According to DFT (PBEsol), thallium bismuth sulfide (TlBiS₂) (R-3m) has a shear modulus (Hill average) of 24.71 GPa, a Young's modulus (Hill average) of 63.21 GPa, an elastic constant C11 of 87.29 GPa, an elastic constant C12 of 26.38 GPa and an elastic constant C13 of 35.03 GPa. According to rev-vdW-DF2, 3R-WS2 (R3m) has a shear modulus (Hill average) of 42.08 GPa, a Young's modulus (Hill average) of 102.1 GPa, an elastic constant C11 of 243.6 GPa, an elastic constant C12 of 54.92 GPa and an elastic constant C13 of 14.02 GPa. Measurements on WS2 (P63/mmc) find a Young's modulus of 302.4 GPa (monolayer).